Simulation summary

Q: What does HSE06 give for the fluorine–manganese complex (F_N–Mn_Ga) in GaN (charge +2, spin 2, about Cs symmetry, nucleus: Mn with 3 N at 1.90 to 1.92 Å and 1 F at 2.29 Å, part of the defect and with the most spin)?
A: The net spin within the atom's Voronoi cell is 3.883 electrons, the s contribution to the site's PAW-sphere spin magnetisation is 0.048 electrons, the PAW-sphere p spin population of the atom is 0.039 electrons and the d-orbital spin population in the atom's PAW sphere is 3.692 electrons.

Task: estimate the HSE06 result for the carbon–nitrogen complex (C_N–N_O) in Si2N2O (No. 36) (charge +1, spin 1/2, about C1 symmetry, nucleus: Si with 1 O at 1.64 Å, 2 N at 1.70 to 1.71 Å and 1 C at 2.02 Å, 3.15 Å from the atom with the most spin).
Answer: net spin within the atom's Voronoi cell 0.056 electrons, s contribution to the site's PAW-sphere spin magnetisation 0.008 electrons, PAW-sphere p spin population of the atom 0.025 electrons and d-orbital spin population in the atom's PAW sphere 0.009 electrons

Q: What does HSE06 give for the silicon–vacancy complex (Si_Y–V_Y) in C-type Y2O3 (charge -1, spin 1/2, on the Y site with 6 O at a mean 2.28 Å and the Y site with 6 O at a mean 2.28 Å, about C1 symmetry, nucleus: Y with 6 O at 2.24 to 2.33 Å, 4.96 Å from the atom with the most spin) (remark: this charge is never the stable one)?
A: The net spin within the atom's Voronoi cell is 0.001 electrons, the PAW-sphere p spin population of the atom is 0.002 electrons and the d-orbital spin population in the atom's PAW sphere is 0.001 electrons.

Task: estimate the PBEsol on HSE06 geometries result for the silicon–vacancy complex (Si_Ge–V_O) in rutile GeO2 (charge +1, spin 1/2, about C2v symmetry, nucleus: Si with 5 O at 1.67 to 1.76 Å, part of the defect, 3.76 Å from the atom with the most spin) (remark: this charge is never the stable one).
Answer: net spin within the atom's Voronoi cell 0.028 electrons

Task: estimate the r2SCAN on HSE06 geometries result for lanthanum-site cobalt in A-La2O3 (charge -2, spin 1, about C1 symmetry, nucleus: La with 7 O at 2.33 to 2.99 Å, 3.43 Å from the atom with the most spin, mean of 2 alike).
Answer: net spin within the atom's Voronoi cell -0.004 electrons

Q: What does PBEsol on HSE06 geometries give for the nitrogen–strontium complex (N_O–Sr_Hf) in o-HfO2 (No. 29) (charge 0, spin 1/2, on the O site with 3 Hf at a mean 2.10 Å, about C1 symmetry, nucleus: Hf with 7 O at 1.99 to 2.66 Å and 1 N at 2.17 Å, 2.17 Å from the atom with the most spin) (remark: the electron may be partly the host's own)?
A: The net spin within the atom's Voronoi cell is -0.001 electrons.

Task: estimate the PBEsol on HSE06 geometries result for the fluorine–yttrium complex (F_O–Y_Hf) in ordered Hf0.5Zr0.5O2 (No. 7) (polar orthorhombic phase, Hf and Zr in alternate (001) planes, charge -1, spin 1/2, on the O site with 1 Hf and 2 Zr at a mean 2.11 Å, about C1 symmetry, nucleus: Zr with 7 O at 2.07 to 2.21 Å, 3.31 Å from the atom with the most spin) (remark: this charge is never the stable one).
Answer: net spin within the atom's Voronoi cell 0.125 electrons

Task: estimate the PBEsol on HSE06 geometries result for Pt on Si's site next to S on Si's site in diamond cubic Si (Fd-3m) (charge +1, spin 1/2, about C1 symmetry, nucleus: Si with 1 Pt at 2.33 Å and 3 Si at 2.34 to 2.41 Å, 2.33 Å from the atom with the most spin).
Answer: net spin within the atom's Voronoi cell 0.055 electrons

Task: estimate the DD-PBE0 on HSE06 geometries result for silicon-site palladium in 4H-SiC (4H polytype, charge -2, spin 1, on the hexagonal site of Si, about C3v symmetry, nucleus: Si with 4 C at 1.83 to 1.90 Å, 3.07 Å from the atom with the most spin, mean of 6 alike) (remark: the ground state is unsure).
Answer: net spin within the atom's Voronoi cell 0.026 electrons

Task: estimate the DD-PBE0 on HSE06 geometries result for the calcium–yttrium complex (Ca_Al–Y_Al) in corundum (Al2O3) (charge 0, spin 1/2, about C1 symmetry, nucleus: Al with 6 O at 1.81 to 1.98 Å, 1.96 Å from the atom with the most spin).
Answer: net spin within the atom's Voronoi cell -0.009 electrons

Q: What does r2SCAN on HSE06 geometries give for silicon-site niobium in beta-Si3N4 (charge 0, spin 1/2, about Cs symmetry, nucleus: Si with 4 N at 1.71 to 1.76 Å, 3.0 Å from the atom with the most spin, mean of 2 alike)?
A: The net spin within the atom's Voronoi cell is 0.019 electrons.

Task: estimate the DD-PBE0 on HSE06 geometries result for the tin–vacancy complex (Sn_Ge–V_Si) in zinc blende Si0.5Ge0.5 (No. 216) (an ordered alloy, charge 0, spin 1, about C3v symmetry, nucleus: Si with 4 Ge at 2.40 Å, 6.09 Å from the atom with the most spin, mean of 6 alike) (remark: the ground state is unsure; probably depends on the cell's size).
Answer: net spin within the atom's Voronoi cell 0.014 electrons

Task: estimate the r2SCAN on HSE06 geometries result for C on O's site next to Mg on Ga's site in β-Ga2O3 (C2/m) (charge +2, spin 1/2, on the O site with 3 Ga at a mean 1.91 Å and the Ga site with 6 O at a mean 2.00 Å, about C1 symmetry, nucleus: C with 2 O at 1.37 to 1.40 Å and 1 Ga at 2.01 Å, part of the defect and with the most spin).
Answer: net spin within the atom's Voronoi cell 0.656 electrons

Task: estimate the r2SCAN on HSE06 geometries result for the indium–antimony complex (In_Sn–Sb_Sn) in rutile SnO2 (charge +1, spin 1/2, about Cs symmetry, nucleus: Sn with 6 O at 2.01 to 2.17 Å, 2.17 Å from the atom with the most spin).
Answer: net spin within the atom's Voronoi cell -0.007 electrons

Task: estimate the HSE06 result for the chlorine–hydrogen complex (Cl_O–H_i) in monoclinic ZrO2 (charge -1, spin 1/2, on the O site with 3 Zr at a mean 2.09 Å, about C1 symmetry, nucleus: Zr with 7 O at 2.05 to 2.34 Å and 1 Cl at 3.28 Å, 4.02 Å from the atom with the most spin).
Answer: net spin within the atom's Voronoi cell 0.026 electrons, s contribution to the site's PAW-sphere spin magnetisation 0.002 electrons and d-orbital spin population in the atom's PAW sphere 0.020 electrons

Task: estimate the DD-PBE0 on HSE06 geometries result for B on Al's site next to Hf on Al's site in wurtzite AlN (P63mc) (charge 0, spin 1/2, about C1 symmetry, nucleus: Hf with 5 N at 2.06 to 2.82 Å, part of the defect and with the most spin).
Answer: net spin within the atom's Voronoi cell 0.398 electrons

Task: estimate the r2SCAN on HSE06 geometries result for the oxygen–vacancy complex (O_P–V_Ga) in GaP (charge -1, spin 1/2, about C1 symmetry, nucleus: P with 3 Ga at 2.32 to 2.36 Å, 3.44 Å from the atom with the most spin).
Answer: net spin within the atom's Voronoi cell 0.270 electrons

Q: What does PBEsol on HSE06 geometries give for the lanthanum–vacancy complex (La_Hf–V_O) in HfSiO4 (No. 141) (charge -2, spin 1/2, about Cs symmetry, nucleus: Hf with 7 O at 2.10 to 2.28 Å, with the most spin)?
A: The net spin within the atom's Voronoi cell is 0.336 electrons.

Task: estimate the DD-PBE0 on HSE06 geometries result for the sulfur–vacancy pair (S_Ge–V_Ge) in Ge (at the measured lattice, charge +1, spin 1/2, about Cs symmetry, nucleus: Ge with 3 Ge at 2.47 to 2.54 Å, 3.52 Å from the atom with the most spin, mean of 2 alike) (remark: probably depends on the cell's size; sensitive to the k-mesh).
Answer: net spin within the atom's Voronoi cell 0.046 electrons

Task: estimate the DD-PBE0 on HSE06 geometries result for Cr on Ga's site in zinc-blende GaAs (F-43m) (charge 0, spin 3/2, about C3v symmetry, nucleus: Ga with 4 As at 2.45 to 2.47 Å, 3.99 Å from the atom with the most spin, mean of 6 alike).
Answer: net spin within the atom's Voronoi cell 0.002 electrons

Task: estimate the PBEsol on HSE06 geometries result for boron-site manganese in BN (No. 216) (charge 0, spin 2, about D2d symmetry, nucleus: Mn with 4 N at 1.81 to 1.82 Å, part of the defect and with the most spin) (remark: the ground state is unsure).
Answer: net spin within the atom's Voronoi cell 3.251 electrons

Q: What does PBEsol on HSE06 geometries give for antisite indium on the phosphorus sublattice in InP (charge +2, spin 1, about C3v symmetry, nucleus: In with 4 In at 2.85 to 3.34 Å, part of the defect and with the most spin) (remark: the ground state is unsure)?
A: The net spin within the atom's Voronoi cell is 0.557 electrons.

Q: What does r2SCAN on HSE06 geometries give for magnesium-site vanadium in MgO (charge +1, spin 1, about D4h symmetry, nucleus: O with 1 V at 2.02 Å and 5 Mg at 2.13 to 2.21 Å, 2.02 Å from the atom with the most spin, mean of 4 alike)?
A: The net spin within the atom's Voronoi cell is 0.015 electrons.

Task: estimate the r2SCAN on HSE06 geometries result for Al on C's site next to Be on C's site in C (Fd-3m) (charge 0, spin 1/2, about Cs symmetry, nucleus: C with 3 C at 1.50 to 1.51 Å and 1 Al at 1.97 Å, with the most spin).
Answer: net spin within the atom's Voronoi cell 0.309 electrons

Task: estimate the DD-PBE0 on HSE06 geometries result for titanium-site cobalt in rutile TiO2 (charge -2, spin 3/2, about D2h symmetry, nucleus: Co with 6 O at 2.05 to 2.08 Å, part of the defect and with the most spin).
Answer: net spin within the atom's Voronoi cell 2.657 electrons